Simulation summary

compound; space group; case; method; remark; ω_max(Γ) [cm⁻¹]
TiMn2Ga; Fm-3m, no. 225; -; GGA-PBEsol; "doubtful; without LO-TO splitting"; 293
AuCuAg; P3m1; -; GGA-PBEsol; without LO-TO splitting; 176
Na2InGaSe4; I-42m; -; HSE; without LO-TO splitting; 261
YAgSn2S4; P2/m, no. 10; +2% uniaxial strain along [001]; GGA-PBEsol; without LO-TO splitting; 278
Pb2SeTe; P4/nmm; +2.4% biaxial strain in the (001) plane; PET-OMat-S (machine-learned potential); without LO-TO splitting; 125
δ-WN; -; +0.75% shear strain between [0001] and [1-100]; HISS; without LO-TO splitting; 519
NbPt; Pmma; -1.6% uniaxial strain along [001]; HSE; without LO-TO splitting; 220
Cd3ZnTe4; Amm2, no. 38; +1.5% uniaxial strain along [100]; HSE; without LO-TO splitting; 159
CoBi2O6; P-31m; +2.4% uniaxial strain along [0001], other dimensions held; GGA-PBEsol; "doubtful: the cells may be in different spin or electronic states, so their differences needn't come from the stated change; without LO-TO splitting"; 476
RbBa2TaO5; Immm, no. 71; -; r²SCAN; without LO-TO splitting; 682
Pt4ZnGa3Ge4; P-43m, no. 215; -; GGA-PBEsol; without LO-TO splitting; 201
Sr2K2NiO2Se2; I4/mmm, no. 139; -; r²SCAN; "doubtful; without LO-TO splitting"; 377
BaAu2; P6/mmm; on the lattice of BaCu2; LDA; without LO-TO splitting; 256
CaYIr4; F-43m, no. 216; +2% biaxial strain in the (001) plane; GGA-PBEsol; without LO-TO splitting; 230
NaAgIn2S4; I-4, no. 82; -; MACE-MPA-0+D3(BJ) (machine-learned potential); without LO-TO splitting; 320
fluorite-type PtIn2; -; -; LDA+SOC; without LO-TO splitting; 146